* polar orthorhombic (Pca21) Hf0.5Zr0.5O2 with La on 3.12% of the cation sites, Ga on 3.12% of the cation sites and compensating vacancies on 1.56% of the O sites, stress-free, one quasi-random Hf15Zr15LaGaO63 cell: DFT (LDA) (remark: not checked against measurements) average high-frequency dielectric constant ε_∞ 5.32
* lead-doped ZrO₂ in the polar Pca2_1 phase, Pb on 6.25% of cation sites with compensating V_O on 3.12% of O sites, stress-free, one quasi-random Zr30Pb2O62 cell: r2SCAN+rVV10 (remark: not checked against measurements) average high-frequency dielectric constant ε_∞ 5.17
* Yb-doped, O-deficient tetragonal HfO₂ (P42/nmc) with Yb on 6.25% of cation sites and compensating vacancies on 1.56% of O sites, stress-free, one quasi-random Hf30Yb2O63 cell: DFT (LDA) (remark: not checked against measurements) average high-frequency dielectric constant ε_∞ 5.17
* tetragonal (P42/nmc) Hf0.5Zr0.5O2 with Ti on 6.25% of the cation sites, clamped to the polar phase's (111) plane at +1% biaxial strain, in its own lowest orientation, one quasi-random Hf15Zr15Ti2O64 cell: DFT (LDA) (remark: not checked against measurements) average high-frequency dielectric constant ε_∞ 5.45
* Ga-doped, O-deficient tetragonal Hf₀.₅Zr₀.₅O₂ (P42/nmc) with Ga on 6.25% of cation sites and compensating vacancies on 1.56% of O sites, stress-free, one quasi-random Hf15Zr15Ga2O63 cell: DFT-HSE06 (remark: not checked against measurements; the tetragonal cell is distorted, and is tetragonal only on average) average high-frequency dielectric constant ε_∞ 4.52
* t-phase ZrO₂ (space group P42/nmc) with 3.12 cation% La and 3.12 cation% Nb, stress-free, one quasi-random Zr30LaNbO64 cell: DFT-PBEsol (remark: not checked against measurements) average high-frequency dielectric constant ε_∞ 5.60
* polar orthorhombic (Pca21) HfO₂ with 75% Zr on the cation sites, the dopants filling adjacent cation planes in turn, normal to the b axis, stress-free, Zr24Hf8O64 cell: r2SCAN+rVV10 (remark: not checked against measurements) average high-frequency dielectric constant ε_∞ 4.98
* monoclinic (P21/c) HfO2 with Al on 6.25% of the cation sites and V on 6.25% of the cation sites, stress-free, one quasi-random Hf28Al2V2O64 cell: r2SCAN+rVV10 (remark: not checked against measurements) average high-frequency dielectric constant ε_∞ 4.75
* monoclinic (P21/c) ZrO2 with Sn on 12.5% of the cation sites, stress-free, one quasi-random Zr28Sn4O64 cell: DFT-r2SCAN (remark: not checked against measurements) average high-frequency dielectric constant ε_∞ 4.80
* t-phase HfO₂ (space group P42/nmc) with 6.25 cation% Si, clamped to the polar phase's (111) plane at -1% biaxial strain, in its own lowest orientation, one quasi-random Hf30Si2O64 cell: DFT-r2SCAN (remark: not checked against measurements; the tetragonal cell is distorted, and is tetragonal only on average) average high-frequency dielectric constant ε_∞ 4.59
* monoclinic (P21/c) HfO2 with Al on 12.5% of the cation sites and compensating vacancies on 3.12% of the O sites, with the dopants filling adjacent cation planes in turn, normal to the polar phase's a axis, stress-free, Hf28Al4O62 cell: r2SCAN+rVV10 (remark: not checked against measurements) average high-frequency dielectric constant ε_∞ 4.39
* Al- and F-doped o-ZrO₂ (Pca2₁), Al on 12.5% of cation sites and F on 6.25% of anion sites, stress-free, one quasi-random Zr28Al4O60F4 cell: DFT-PBEsol (remark: not checked against measurements; the polar phase is strongly distorted; a more distorted form of the stress-free polar phase is lower) average high-frequency dielectric constant ε_∞ 5.10
* t-phase (P42/nmc) HfO₂ with an uncompensated O-vacancy concentration of 3.12% of O sites, clamped to the polar phase's (001) plane at -2% biaxial strain, in its own lowest orientation, Hf32O62 cell: r2SCAN+rVV10 (remark: not checked against measurements) average high-frequency dielectric constant ε_∞ 5.11
* t-phase Hf₀.₅Zr₀.₅O₂ (space group P42/nmc) with 6.25 cation% Ti, stress-free, one quasi-random Hf15Zr15Ti2O64 cell: DFT-HSE06 (remark: not checked against measurements; the tetragonal cell is distorted, and is tetragonal only on average; the cell is held, and may deform if free) average high-frequency dielectric constant ε_∞ 4.62
* t-phase ZrO₂ (space group P42/nmc) with 3.12 cation% Sn, stress-free, one quasi-random Zr31SnO64 cell: r2SCAN+rVV10 (remark: not checked against measurements) average high-frequency dielectric constant ε_∞ 5.09
* t-phase ZrO₂ (space group P42/nmc) with 6.25 cation% Ti, clamped to the polar phase's (111) plane at -1% biaxial strain, in its own lowest orientation, one quasi-random Zr30Ti2O64 cell: DFT-PBEsol (remark: not checked against measurements) average high-frequency dielectric constant ε_∞ 5.62
* t-ZrO₂ (P42/nmc), clamped to the polar phase's (001) plane at 0% biaxial strain, in its own lowest orientation: DFT-r2SCAN (remark: not checked against measurements) average high-frequency dielectric constant ε_∞ 5.05
* tetragonal (P42/nmc) ZrO₂ doped with Sc on 6.25% of the cation sites, with compensating vacancies on 1.56% and uncompensated vacancies on 1.56% of the O sites, stress-free, one quasi-random Zr30Sc2O62 cell: DFT-r2SCAN (remark: not checked against measurements) average high-frequency dielectric constant ε_∞ 5.23
* monoclinic (P21/c) HfO2 with La on 12.5% of the cation sites and compensating vacancies on 3.12% of the O sites, stress-free, one quasi-random Hf28La4O62 cell: DFT-HSE06 (remark: not checked against measurements) average high-frequency dielectric constant ε_∞ 4.20
* polar orthorhombic (Pca21) ZrO2 with Y on 12.5% of the cation sites, Ce on 6.25% of the cation sites and compensating vacancies on 3.12% of the O sites, stress-free, one quasi-random Zr26Y4Ce2O62 cell: DFT-PBEsol (remark: not checked against measurements; the polar phase is strongly distorted) average high-frequency dielectric constant ε_∞ 5.48
* ytterbium-doped Hf₀.₅Zr₀.₅O₂ in the polar Pca2_1 phase, Yb on 6.25% of cation sites with compensating V_O on 1.56% of O sites, stress-free, one quasi-random Hf15Zr15Yb2O63 cell: DFT-PBEsol (remark: not checked against measurements) average high-frequency dielectric constant ε_∞ 5.24
* t-phase HfO₂ (space group P42/nmc) with 3.12 cation% La and 3.12 cation% Nb, stress-free, one quasi-random Hf30LaNbO64 cell: DFT-HSE06 (remark: not checked against measurements; the tetragonal cell is distorted, and is tetragonal only on average) average high-frequency dielectric constant ε_∞ 4.43
* Mg-doped, O-deficient tetragonal Hf₀.₅Zr₀.₅O₂ (P42/nmc) with Mg on 6.25% of cation sites and compensating vacancies on 3.12% of O sites, clamped to the polar phase's (001) plane at +2% biaxial strain, in its own lowest orientation, one quasi-random Hf15Zr15Mg2O62 cell: DFT (LDA) (remark: not checked against measurements; the tetragonal cell is distorted, and is tetragonal only on average) average high-frequency dielectric constant ε_∞ 5.14
* Sr-doped, O-deficient tetragonal HfO₂ (P42/nmc) with Sr on 3.12% of cation sites and compensating vacancies on 1.56% of O sites, clamped to the polar phase's (001) plane at -3% biaxial strain, in its own lowest orientation, one quasi-random Hf31SrO63 cell: DFT-r2SCAN (remark: not checked against measurements; the tetragonal cell is distorted, and is tetragonal only on average) average high-frequency dielectric constant ε_∞ 4.67
* Al-doped, O-deficient tetragonal HfO₂ (P42/nmc) with Al on 6.25% of cation sites and compensating vacancies on 1.56% of O sites, clamped to the polar phase's (001) plane at -2% biaxial strain, in its own lowest orientation, one quasi-random Hf30Al2O63 cell: DFT (LDA) (remark: not checked against measurements; the tetragonal cell is distorted, and is tetragonal only on average) average high-frequency dielectric constant ε_∞ 5.04
* t-phase Hf₀.₅Zr₀.₅O₂ (space group P42/nmc) with 6.25 cation% Sn, clamped to the polar phase's (001) plane at -2% biaxial strain, in its own lowest orientation, one quasi-random Hf15Zr15Sn2O64 cell: DFT (LDA) (remark: not checked against measurements) average high-frequency dielectric constant ε_∞ 5.38
* t-phase ZrO₂ (space group P42/nmc) with 6.25 cation% Ge, clamped to the polar phase's (111) plane at -1% biaxial strain, in its own lowest orientation, one quasi-random Zr30Ge2O64 cell: r2SCAN+rVV10 (remark: not checked against measurements) average high-frequency dielectric constant ε_∞ 5.02
* t-phase Hf₀.₅Zr₀.₅O₂ (space group P42/nmc) with 6.25 cation% Y and 6.25 cation% Ta, clamped to the polar phase's (001) plane at -2% biaxial strain, in its own lowest orientation, one quasi-random Hf14Zr14Y2Ta2O64 cell: DFT-PBEsol (remark: not checked against measurements) average high-frequency dielectric constant ε_∞ 5.37
* Al-doped, O-deficient tetragonal Hf₀.₅Zr₀.₅O₂ (P42/nmc) with Al on 6.25% of cation sites and compensating vacancies on 1.56% of O sites, clamped to the polar phase's (001) plane at -2% biaxial strain, in its own lowest orientation, one quasi-random Hf15Zr15Al2O63 cell: DFT (LDA) (remark: not checked against measurements) average high-frequency dielectric constant ε_∞ 5.29
* germanium-doped Hf₀.₅Zr₀.₅O₂ in the polar Pca2_1 phase, Ge on 3.12% of cation sites, stress-free, one quasi-random Zr16Hf15GeO64 cell: DFT (LDA) (remark: not checked against measurements) average high-frequency dielectric constant ε_∞ 5.32
* monoclinic (P21/c) HfO2 with Ce on 6.25% of the cation sites, stress-free, one quasi-random Hf30Ce2O64 cell: DFT (LDA) (remark: not checked against measurements) average high-frequency dielectric constant ε_∞ 5.14
* m-phase HfO₂ (space group P21/c) with 12.5% Si on the cation sublattice in a clustered, adjacent-site configuration, stress-free, Hf28Si4O64 cell: r2SCAN+rVV10 (remark: not checked against measurements; the monoclinic phase is strongly distorted) average high-frequency dielectric constant ε_∞ 4.45